Calculated properties

Formula, Space group, Case, Theory, Remark, Result
monolayer H-MoTe2 on a polar monolayer of CuInP2S6, -, "√3×√3 on 1×1 cells, rotated by 30°, the polar layer strained to fit, the polar layer's dipole away from H-MoTe2, which lies on its side without the Cu", optB86b-vdW, not checked against measurements; sensitive to the choice of valence shells, interlayer binding energy Eb 22.52 meV Å⁻²; vertical distance between the nearest atomic planes of adjacent layers 3.290 Å
α-cristobalite SiO2(101) slab bearing 4.9 single silanols (≡Si-OH) per square nanometer of surface, -, "band of the antisymmetric Ru-C stretch of CH bonded to two C and Ru (one mode per cell) at the reacting site after the step O-H* + Ru(EtCp)(dmpd) → O-Ru(EtCp)* + Hdmpd (dmpd = 2,4-dimethylpentadienyl), 1.6 nm² cell", rev-vdW-DF2, such values missed their lab check in r2SCAN+rVV10; the product may have lower forms, harmonic wavenumber 476 cm⁻¹
H_i in the interface region of HfO2 on In-terminated InAs(001), -, "7.1 Å into the InAs from interface 2, the lower cation-terminated (001) face of InAs against HfO2, bonded to 1 As at charge +1, bonded to 1 In at charge -1", TASK, one site in one model; shallow levels aren't counted; its depth differs with its charge, stable charge state across the InAs band gap 1 e
unsupported 6-cation-layer (010) slab cleaved from ferroelectric o-HfO2 (Pca21), -, "polar axis c, with 2 NH3 taken up on each face per 26 Å² cell", LDA on r2SCAN+rVV10 geometries, not checked against measurements; the bare film is only metastable, "energy of adsorption on the initially bare film, per NH3 (negative when energetically favoured) -1.726 eV"
wurtzite AlN, P63mc, "Ge on Al's site next to Hf on Al's site, charge +1, spin 1/2, about C1 symmetry, nucleus: N with 2 Al at 1.87 to 1.88 Å, 1 Ge at 1.94 Å and 1 Hf at 2.05 Å, 1.94 Å from the atom with the most spin", r2SCAN on HSE06 geometries, this charge is never the stable one, site spin magnetisation (Voronoi-cell integration) 0.118 electrons
A-type La2O3, -, "complex formed by a Sr dopant on a La site and H at an interstitial site, charge -1, spin 1/2, about Cs symmetry, nucleus: La with 7 O at 2.32 to 2.77 Å, 4.78 Å from the atom with the most spin, mean of 2 alike", PBEsol on HSE06 geometries, this charge is never the stable one, site spin magnetisation (Voronoi-cell integration) 0.006 electrons
Al2O3 on GaN(0001), -, N atom (bonded to 2 N at 1.26 to 1.39 Å with an angle of 120°; 0.7 Å from the defect's centre; 4.4 Å into the GaN from the interface at the N face (000-1) of GaN) at a Ga vacancy (charge +3; 4.2 Å into the GaN from the interface at the N face (000-1) of GaN) in a stack, hybrid DFT (HSE06), one small model of the interface; the glass has partly ordered; atoms move off their sites, ground-state intrinsic atomic orbital (IAO) charge on the nitrogen atom 0.10 e
the reaction Rh(acac)(cod)* + O* → Rh(cyclo[CCH2CH2CHCHCH2CH2CH])(acac)* + OH* on Rh(211), -, "acac: acetylacetonate, cod: 1,5-cyclooctadiene", rev-vdW-DF2, this method missed its lab check, reaction barrier referenced to the separately adsorbed reactants 1.27 eV
β-Si3N4(0001) surface with 6.0 NH2/nm² and 6.0 NH/nm², -, "reaction N-H* + AlMeCl2 → N-AlCl2* + CH4 (first ligand exchange), 1.50 nm² cell", transition-state theory on HSE06-D3(BJ)//r2SCAN+rVV10 with a CCSD(T) cluster correction, r2SCAN+rVV10 missed its lab check on barriers, log10(k/s⁻¹) from the adsorbed state at 100 °C -9.4; log10(k/s⁻¹) from the adsorbed state at 200 °C -4.6; log10(k/s⁻¹) from the adsorbed state at 300 °C -1.4; log10(k/s⁻¹) from the adsorbed state at 400 °C 0.8
Pt, "Fm-3m, no. 225", "open step edge parallel to [11-2] between (111) terraces, unreconstructed, one layer high, from the vicinal (354) surface with terraces 11.1 Å wide, mean over the Pt atoms with 9 neighbours within 3.32 Å", DFT (PBEsol), -, atomic shift from the bulk-truncated position perpendicular to the vicinal plane (positive toward the vacuum) -0.01 Å; average bond length change relative to bulk -0.7 %; centre of the occupied d band (εd − EF) -2.81 eV
cubic Y2O3, "Ia-3, no. 206", "complex formed by a Ge dopant on an Y site and a N dopant on an O site, charge +3, spin 1/2, on the Y site with 6 O at a mean 2.28 Å, about C1 symmetry, nucleus: Ge with 4 O at 1.85 to 1.94 Å and 1 N at 1.90 Å, part of the defect, 1.9 Å from the atom with the most spin", PBEsol on HSE06 geometries, the isotropic part lacks core polarization, isotropic ⁷³Ge hyperfine constant 22.2 MHz; b(⁷³Ge) (hyperfine tensor with A∥ = a + 2b) 0.38 MHz
NbSi2, "P6_222, no. 180", "vacancy-mediated migration of Bi, on Si's site, paired with a vacancy of Si", PBEsol on r2SCAN geometries, not checked against measurements, impurity–vacancy binding energy (positive if attractive) 0.90 eV
Ni_PtV_Se defect pair in a free-standing 1T-PtSe2 monolayer, -, -, hybrid DFT (HSE06), such values missed their lab check, trap level Et − Ev (1+/0) 0.28 eV; trap depth Ec − Et (1+/0) 1.70 eV; (+1/0) transition level referenced to vacuum -5.86 eV; trap level Et − Ev (0/1−) 1.23 eV; trap depth Ec − Et (0/1−) 0.75 eV; (0/-1) transition level referenced to vacuum -4.91 eV
antipolar orthorhombic (Pbca) Hf0.5Zr0.5O2 with Al on 3.12% of the cation sites and H on 1.56% of the anion sites, -, "stress-free, one quasi-random Zr16Hf15AlO63H cell", r2SCAN+rVV10, -, effective coordination number of H 3.0; mean bond length around H 2.118 Å; effective coordination number of O 3.4; mean bond length around O 2.131 Å
Si(110) surface with each topmost Si atom bonded to one H atom, -, "etch step (*Si)(*SiH)2SiI + HI(g) → (*Si)(*SiH)SiI2 + *SiH2 (HI breaking the Si-Si chain bond), 1.25 nm² cell", r2SCAN+rVV10, -, "outward dipole moment of the cell with the products adsorbed, relative to the unreacted surface -0.32 e Å"
"diamond(111) fully capped with H (one H per top C, 1.0 ML)", -, "etch step (*C)3CH + H(g) → (*C)2CH2 + *C• (H• breaking the C-C back bond), 0.88 nm² cell", r2SCAN+rVV10, this method missed its lab check on barriers; a lower path may exist; semilocal DFT tends to lower or remove radicals' barriers, activation energy from the adsorbed state 2.17 eV; TS energy relative to isolated reactants 2.05 eV; reverse activation energy 0.56 eV; overall energy barrier (largest rise from any state to a later one) 2.17 eV
"hydroxylated monoclinic ZrO2(-111) with 2.3 terminal OH, 2.3 bridging OH and 2.3 H2O per nm²", -, "etch step *Zr + *OH + HI(g) → *Zr-I + H2O(g) (HI turning OH into H2O), 1.33 nm² cell", r2SCAN+rVV10, -, "change in supercell dipole along the outward surface normal, from the pre-reaction surface to the post-reaction surface free of gaseous products -0.31 e Å"
hydroxylated anatase TiO2(001) surface with a terminal OH density of 4.7 nm⁻², -, "reaction O-H* + (O)2Ti(OiPr)2* → (O)3Ti(OiPr)* + iPrOH (later ligand exchange; following O-H* + Ti(OiPr)4 → O-Ti(OiPr)3* + iPrOH and then O-H* + O-Ti(OiPr)3* → (O)2Ti(OiPr)2* + iPrOH; the grafted Ti is bonded to two O of the surface), 1.28 nm² cell", ωB97M-V//r2SCAN+rVV10, r2SCAN+rVV10 missed its lab check on barriers; may be largely strain, "activation barrier, largest rise from a minimum to a saddle 0.52 eV; ΔE‡_rev, largest rise from a minimum to a saddle 0.15 eV"
"amorphous multicomponent oxide with In, Ga and Zn cations in a mole ratio of 4:1:1", -, "O atom (neighbours In at 2.09 Å (which has 4 O), In at 2.17 Å (6 O), In at 2.19 Å (5 O), In at 2.27 Å (6 O)), defect-free, quenched sample 7", DFT (r2SCAN), not checked against measurements; a learned potential made the glass, initial-state O 1s core-level shift (CLS) from the mean O binding energy in the defect-free film 0.46 eV
O_ad on Cp/Ir(111) with a Cp surface density of 1.9 nm⁻², -, 1.61 nm² cell, RPBE//rev-vdW-DF2, the same calculation in rev-vdW-DF2 missed its lab check on clean surfaces; the layer has a lower arrangement that the search missed, energy of formation from H2O(g) and H2(g) 0.93 eV
2H-stacked WSe2 (P63/mmc) in which vanadium substitutes for 4.17% of the tungsten atoms (impurity density 6.7×10²⁰ cm⁻³), -, "bulk layered crystal, periodic array of neutral dopants, at the undoped r2SCAN+rVV10 lattice, no spin-orbit coupling", r2SCAN on r2SCAN+rVV10 geometries, not checked against measurements, "energy of the VBM above the Fermi level for the undoped host at the same hole concentration, assuming rigid bands 0.294 eV; Fermi-level density of states N(EF) for the same number of holes in rigid host bands 5.3e+21 per eV per cm³"
rhombohedral LaAlO3, "R-3c, no. 167", "complex formed by a Mg dopant on an Al site and a vacancy on the O sublattice, charge -1, atom: O with 1 Al at 1.85 Å, 1 Mg at 2.01 Å and 4 La at 2.48 to 2.84 Å, 2.0 Å from the defect", HSE06 ΔSCF on r2SCAN geometries, such values missed their lab check, ΔBE(O 1s) vs. defect-free bulk -0.48 eV
B1 MgO, -, "complex formed by a Ti dopant on a Mg site and a vacancy on the Mg sublattice, charge -1, spin 1/2, about Cs symmetry, nucleus: Ti with 6 O at 1.95 to 2.17 Å, part of the defect and with the most spin", hybrid DFT (HSE06), -, site spin magnetisation (Voronoi-cell integration) 0.891 electrons; atomic s spin population ρs (PAW sphere) 0.006 electrons; atomic p spin population ρp (PAW sphere) 0.007 electrons; d-projected spin magnetization within the atom's PAW sphere 0.862 electrons
"amorphous multicomponent oxide with In, Ga and Zn cations in a mole ratio of 2:3:1", -, metal with a share of the trapped electrons at an O vacancy holding one H (charge -1; with two electrons trapped on metals), LAK ΔSCF on r2SCAN geometries, "not checked against measurements; a learned potential made the glass; without the cell's charged background, about 0.2 eV higher per unit of positive charge; some sites may ionize in a larger cell; some sites aren't minima in HSE06; some sites include a lasting rearrangement of the glass; most sites are probably less stable than at charge +1", In 3d BE shift vs. the defect-free film's In mean (average of the 6 sites with 3 O as bonded neighbors) -0.59 eV; In 3d BE shift vs. the defect-free film's In mean (average of the 14 sites with 4 O as bonded neighbors) -0.39 eV; In 3d BE shift vs. the defect-free film's In mean (average of the 3 sites with 5 O as bonded neighbors) -0.44 eV
dmap dissociation from adsorbed AlH(dmap) on Al-terminated NiAl(100), -, dmap: 1-dimethylamino-2-propoxide, rev-vdW-DF2, this method puts whole depositions too far uphill, reaction energy with each species adsorbed separately -0.09 eV
"bare θ-TaN(0001), ending in Ta", -, "surface Ta atom (bonded to 3 N, and to Ru of the adsorbate; level with the adsorbate-free surface's top heavy atom; one of 3 alike) beside reacted RuO4 (split into Ru (on Ta) and 4 × O (on Ta)), coverage 1.12 per nm²", RPBE ΔSCF on r2SCAN+rVV10 geometries, "its lab check passed, but had no case like this; the surface is metastable, as it has a lower form; its calibration, in a metal, may not carry over; other products may be lower", BE(Ta 4f7/2) relative to the Fermi edge with single-line experimental calibration 22.77 eV
4H-SiC, P63mc, "Si on C's site next to Ti on Si's site, 4H polytype, charge +1, spin 1/2, on the quasi-cubic site of C and the quasi-cubic site of Si, about C3v symmetry, nucleus: Si with 4 C at 1.89 to 1.90 Å, 3.36 Å from the atom with the most spin", hybrid DFT (HSE06), the isotropic part lacks core polarization, weakest principal silicon-29 hyperfine coupling -15.5 MHz; median-magnitude eigenvalue of A(²⁹Si) -15.5 MHz; ²⁹Si A-tensor eigenvalue of greatest magnitude -16.5 MHz
prereaction complex for the ligand exchange RhCl(CO)2(g) + Ga(CH3)3(g) → Rh(CH3)(CO)2(g) + Ga(CH3)2Cl(g), -, singlet, ωB97X-D3(BJ), -, "S − ΣS(free reactants) at 298 K, 1 bar -183.9 J/(mol K); additional inter-reactant Rh–Ga bond distance 2.44 Å; Rh-Ga Mayer bond order (extra bond between the reactants) 0.51; Hirshfeld fragment charge (first reactant) -0.05 e"
clean Cu(111), -, "C atom (bonded to 3 H and S; one of 2 alike) of intact adsorbed Me2S2, coverage 1.14 per nm²", PBEsol ΔSCF on r2SCAN+rVV10 geometries, "not checked against measurements; at best metastable, as a reacted form is lower", "core-level C 1s binding-energy shift (relative to C bonded to 3 H and S in gaseous Me2S2, after adding the adsorbate-free surface's work function) -0.75 eV"
amorphous Ga-Zn oxide (Ga:Zn = 2:1), -, "Ga atom (neighbours O at 1.84, 1.85 and 1.97 Å; H at 1.56 Å; nearest metal Zn at 3.06 Å; 1.56 Å from the defect) at interstitial H (charge -1; as H on metal; nearest metals Ga at 1.6 Å, Ga at 2.0 Å, Ga at 2.5 Å, Ga at 3.1 Å and Zn at 3.4 Å)", DFT (r2SCAN), "not checked against measurements; a learned potential made the glass; usually not the lowest form at this charge; without the cell's charged background, about 0.2 eV higher per unit of positive charge; with the core hole its sign may differ", initial-state Ga 1s core-level shift (CLS) from the mean Ga binding energy in the defect-free film 0.43 eV; defect-induced initial-state shift in the Ga 1s binding energy of the same atom -0.19 eV
gaseous IF, -, name: iodine monofluoride, binary-encounter-Bethe (BEB) theory on Hartree-Fock orbitals with an ωB97M-V threshold, this method missed its lab check, total electron-impact ionization cross section at the peak 5.78 Å²
silylation channel of the gas-phase MoF5 + SiHCl3 reaction leading to Mo(SiCl3)F4 + HF, -, -, CCSD(T)//ωB97X-D3(BJ), not checked against measurements, ΔrH(298 K) 69.7 kJ mol⁻¹